Simulation summary

Task: estimate the PW6B95-D3(BJ)//ωB97X-D3(BJ) result for the reactant complex of the gas-phase protolysis TaH2Cp2(OH) + H2O → TaHCp2(OH)2 + H2 (singlet) (remark: not checked against measurements).
Answer: enthalpy at 298 K relative to the separated reactants -41.5 kJ/mol

Q: What does PW6B95-D3(BJ)//ωB97X-D3(BJ) give for the reactant complex of the gas-phase abstraction WH2Cp2 + CF3 → WHCp2 + CHF3 (in the doublet electronic state) (remark: not checked against measurements; strong spin-orbit coupling is left out)?
A: The enthalpy at 298 K relative to the separated reactants is -38.2 kJ/mol.

Q: What does r²SCAN-D4//ωB97X-D3(BJ) give for the reactant complex of the gas-phase ligand exchange Ta(N(CH3)2)5 + AlH(CH3)2 → TaH(N(CH3)2)4 + Al(N(CH3)2)(CH3)2 (singlet spin state) (remark: not checked against measurements)?
A: The enthalpy at 298 K relative to the separated reactants is -83.7 kJ/mol.

Q: What does PBE0-D3(BJ)//ωB97X-D3(BJ) give for the initial complex formed between Hf(CH₃O)₃(OH) and H₂O in the gas phase before protolytic cleavage to Hf(CH₃O)₂(OH)₂ and CH₃OH (singlet spin state) (remark: not checked against measurements)?
A: The enthalpy at 298 K relative to the separated reactants is -46.0 kJ/mol.

Task: estimate the PBE0-D3(BJ)//ωB97X-D3(BJ) result for the reactant complex of the gas-phase abstraction Rh(MeCp)(chd) + Cl → Rh(cyclo[C(CH2)CHCHCHCH])(chd) + HCl (doublet; chd: 1,3-cyclohexadiene) (remark: not checked against measurements).
Answer: enthalpy at 298 K relative to the separated reactants -191.1 kJ/mol

Q: What does PW6B95-D3(BJ)//ωB97X-D3(BJ) give for the reactant adduct in the vapor-phase ligand-exchange step HfF₄ + In(CH₃)₃ → Hf(CH₃)F₃ + In(CH₃)₂F (singlet spin state) (remark: not checked against measurements)?
A: The enthalpy at 298 K relative to the separated reactants is -41.1 kJ/mol.

Q: What does PW6B95-D3(BJ)//ωB97X-D3(BJ) give for the Ta(CH₃)₂Cl₃···Al(CH₃)₂Cl product complex formed by gas-phase ligand exchange between Ta(CH₃)Cl₄ and Al(CH₃)₃ (singlet spin state) (remark: not checked against measurements)?
A: The enthalpy at 298 K relative to the separated reactants is -94.2 kJ/mol.

Task: estimate the ωB97M-V//ωB97X-D3(BJ) result for the product complex of the gas-phase abstraction Rh(MeCp)(chd) + F → Rh(cyclo[CH2CHCHCHCHCH])(MeCp) + HF (doublet; chd: 1,3-cyclohexadiene) (remark: not checked against measurements).
Answer: enthalpy at 298 K relative to the separated reactants -253.5 kJ/mol

Q: What does r²SCAN-D4//ωB97X-D3(BJ) give for the product complex of the gas-phase abstraction Ti(N(CH3)2)2Cl2 + O → Ti(CH3NCH2)(N(CH3)2)Cl2 + OH (spin multiplicity 3) (remark: not checked against measurements)?
A: The enthalpy at 298 K relative to the separated reactants is -334.5 kJ/mol.

Task: estimate the ωB97M-V//ωB97X-D3(BJ) result for the initial complex formed by ScCl₃ and Si₂Cl₆ en route to Sc(SiCl₃)Cl₂ and SiCl₄ via gas-phase silylation (singlet spin state) (remark: not checked against measurements).
Answer: enthalpy at 298 K relative to the separated reactants -57.4 kJ/mol

Q: What does ωB97M-V//ωB97X-D3(BJ) give for the reactant adduct in the vapor-phase ligand-exchange step InHCl₂ + AlH₃ → InH₂Cl + AlH₂Cl (singlet spin state) (remark: not checked against measurements)?
A: The enthalpy at 298 K relative to the separated reactants is -73.8 kJ/mol.

Q: What does PW6B95-D3(BJ)//ωB97X-D3(BJ) give for the initial complex formed between Al(CH₃)(OH)₂ and H₂O in the gas phase before protolytic cleavage to Al(OH)₃ and CH₄ (singlet spin state) (remark: not checked against measurements)?
A: The enthalpy at 298 K relative to the separated reactants is -77.7 kJ/mol.

Q: What does ωB97M-V//ωB97X-D3(BJ) give for an intermediate in the formation of IrCl₂F₄ and HF from IrClF₅ and HCl by vapor-phase protonolysis (quartet, whose only reacting bonds are the old Ir-F and the new H-F) (remark: not checked against measurements; strong spin-orbit coupling is left out)?
A: The enthalpy at 298 K relative to the separated reactants is 5.5 kJ/mol.

Q: What does PBE0-D3(BJ)//ωB97X-D3(BJ) give for the reactant complex of the gas-phase reaction HfCp2Cl2 + cyclo[OSiH2OSiH2OSiH2] → Hf(OSiH2OSiH2OSiH2(cyclo[CHCHCHCHCH]))CpCl2 (singlet; second reactant: a molecular model of a siloxane ring of three Si; surface modeled: silica) (remark: not checked against measurements)?
A: The enthalpy at 298 K relative to the separated reactants is -26.4 kJ/mol.

Q: What does PBE0-D3(BJ)//ωB97X-D3(BJ) give for the prereactive complex in the gas-phase abstraction reaction of Zn(C₂H₅)₂ with NH₂ forming Zn(C₂H₄)(C₂H₅) and NH₃ (in the doublet electronic state) (remark: not checked against measurements)?
A: The enthalpy at 298 K relative to the separated reactants is -95.1 kJ/mol.

Q: What does PBE0-D3(BJ)//ωB97X-D3(BJ) give for the initial complex formed between Ta(NH₂)₂Cl₃ and NH₃ in the gas phase before protolytic cleavage to Ta(NH₂)₃Cl₂ and HCl (singlet spin state) (remark: not checked against measurements)?
A: The enthalpy at 298 K relative to the separated reactants is -97.4 kJ/mol.

Task: estimate the PW6B95-D3(BJ)//ωB97X-D3(BJ) result for the reactant adduct in the vapor-phase ligand-exchange step TiH₂Cl₂ + BH₃ → TiH₃Cl + BH₂Cl (singlet spin state) (remark: not checked against measurements).
Answer: enthalpy at 298 K relative to the separated reactants -229.7 kJ/mol

Task: estimate the ωB97M-V//ωB97X-D3(BJ) result for the SiCl(CH₂CH₃)₃···Zn(C₂H₅)Cl product complex formed by gas-phase ligand exchange between SiCl₂(CH₂CH₃)₂ and Zn(C₂H₅)₂ (singlet spin state) (remark: not checked against measurements).
Answer: enthalpy at 298 K relative to the separated reactants -97.7 kJ/mol

Task: estimate the ωB97M-V//ωB97X-D3(BJ) result for the reactant complex of the gas-phase abstraction Ir(acac)3 + OH → Ir(CH3C(O)CHC(CH2)O)(acac)2 + H2O (doublet; acac: acetylacetonate) (remark: not checked against measurements).
Answer: enthalpy at 298 K relative to the separated reactants -40.0 kJ/mol

Task: estimate the r²SCAN-D4//ωB97X-D3(BJ) (ωB97X-V for some structures) result for the post-reaction complex of the gas-phase protolysis Mo(CH₃O)₂F₄ + CH₃OH → Mo(CH₃O)₃F₃ + HF (singlet spin state) (remark: not checked against measurements).
Answer: enthalpy at 298 K relative to the separated reactants -38.6 kJ/mol

Q: What does r²SCAN-D4//ωB97X-D3(BJ) give for a gas-phase ligand-exchange intermediate (reactants MoI₄ + Zn(C₂H₅)₂, products Mo(C₂H₅)I₃ + Zn(C₂H₅)I) (triplet, with both the old and the new bonds, off the path) (remark: not checked against measurements)?
A: The enthalpy at 298 K relative to the separated reactants is -21.9 kJ/mol.

Task: estimate the ωB97M-V//ωB97X-D3(BJ) result for the reactant adduct in the vapor-phase ligand-exchange step Sc(C₂H₅)Br₂ + Zn(C₂H₅)₂ → Sc(C₂H₅)₂Br + Zn(C₂H₅)Br (singlet spin state) (remark: not checked against measurements).
Answer: enthalpy at 298 K relative to the separated reactants -125.0 kJ/mol

Q: What does r²SCAN-D4//ωB97X-D3(BJ) give for the W(CH₃)₃F₃···Al(CH₃)₂F product complex formed by gas-phase ligand exchange between W(CH₃)₂F₄ and Al(CH₃)₃ (singlet spin state) (remark: not checked against measurements)?
A: The enthalpy at 298 K relative to the separated reactants is -160.5 kJ/mol.

Q: What does PW6B95-D3(BJ)//ωB97X-D3(BJ) give for the reactant adduct in the vapor-phase ligand-exchange step Pt(CH₂CHCH₂)₂ + BH₃ → PtH(CH₂CHCH₂) + BH₂CH₂CHCH₂ (singlet spin state) (remark: not checked against measurements)?
A: The enthalpy at 298 K relative to the separated reactants is -48.6 kJ/mol.